Co2PdPtGe2 [P4mm, no. 99]
functional: r²SCAN
magnetic moment: 0.00 Bohr magnetons per atom

SrGaSn5 [Cm, no. 8]
functional: PBEsol
magnetic moment: 0.00 Bohr magnetons per atom

SrAgCuSiSe4 [I-4]
functional: r2SCAN+rVV10
magnetic moment: 0.00 Bohr magnetons per atom

LaMnAlO4 [Pca21]
functional: r2SCAN+U
magnetic moment: 0.00 Bohr magnetons per atom

Sr2ZrSe4 [P-62m, no. 189]
functional: r²SCAN
magnetic moment: 0.00 Bohr magnetons per atom

Ti4O3N2 [P3, no. 143]
functional: r²SCAN
magnetic moment: 0.01 Bohr magnetons per atom

ZrMoMn [Imma, no. 74]
functional: r²SCAN
magnetic moment: 0.00 Bohr magnetons per atom

Bi [P6/mmm]
functional: r2SCAN+rVV10
magnetic moment: 0.00 Bohr magnetons per atom

BiGeNbSe6 [P1]
functional: r2SCAN+rVV10
magnetic moment: 0.00 Bohr magnetons per atom

Y3TiO6 [Cmmm, no. 65]
functional: r2SCAN+U
magnetic moment: 0.00 Bohr magnetons per atom

ScAlSe3 [Cmc21, no. 36]
functional: r2SCAN+rVV10
magnetic moment: 0.00 Bohr magnetons per atom

CuO [P3121]
functional: r2SCAN+U
magnetic moment: 0.00 Bohr magnetons per atom

SrCoMoN3 [Cc, no. 9]
functional: r²SCAN
magnetic moment: 0.00 Bohr magnetons per atom

potassium permanganate [Pnna, no. 52]
functional: HSE06
magnetic moment: 0.00 Bohr magnetons per atom

Mg-Tschermak pyroxene (MgAl2SiO6)
functional: r²SCAN
magnetic moment: 0.00 Bohr magnetons per atom

CaCo2B2N [I4/mmm]
functional: r²SCAN
magnetic moment: 0.00 Bohr magnetons per atom

LaMnThOsO7 [Imm2]
functional: r2SCAN+U
magnetic moment: 0.00 Bohr magnetons per atom

MnCo2Ga4 [R-3m]
functional: r²SCAN
magnetic moment: 0.00 Bohr magnetons per atom

Ti2VO6 [P42/mnm, no. 136]
functional: HSE06
magnetic moment: 0.00 Bohr magnetons per atom

MgC [P-3m1]
functional: r2SCAN+rVV10
magnetic moment: 0.00 Bohr magnetons per atom

Al2GeSiTe6 [R3, no. 146]
functional: r2SCAN+rVV10
magnetic moment: 0.00 Bohr magnetons per atom

VSe [P63/mmc]
functional: HSE06+D3
magnetic moment: 0.00 Bohr magnetons per atom

In2GeSe5 [C2221, no. 20]
functional: r2SCAN+rVV10
magnetic moment: 0.00 Bohr magnetons per atom

BaIn2ZrSe6 [C2, no. 5]
functional: r²SCAN
magnetic moment: 0.00 Bohr magnetons per atom

In2MoO3 [P1, no. 1]
functional: r²SCAN
magnetic moment: 0.00 Bohr magnetons per atom

cobalt tantalate [Pbcn, no. 60]
functional: r2SCAN+U
remark: the magnetic order is undecided
magnetic moment: 0.33 Bohr magnetons per atom

ZrRe2B3 [Cmcm, no. 63]
functional: r²SCAN
magnetic moment: 0.00 Bohr magnetons per atom

ScMgNi5 [R3m, no. 160]
functional: r²SCAN
remark: the magnetic order is undecided
magnetic moment: 0.09 Bohr magnetons per atom

Sr2LaCoO5 [P21/m, no. 11]
functional: r2SCAN+U
magnetic moment: 0.00 Bohr magnetons per atom

Fe7O11 [C2/c, no. 15]
functional: r2SCAN+U
magnetic moment: 0.00 Bohr magnetons per atom

Mn3IrCu4 [R-3m, no. 166]
functional: r²SCAN
magnetic moment: 0.00 Bohr magnetons per atom

orthorhombic lanthanum yttrium oxide [Pnma, no. 62]
functional: r²SCAN
magnetic moment: 0.00 Bohr magnetons per atom